BiNiF6 (R-3) by HSE => HSE06 band gap 0.45 eV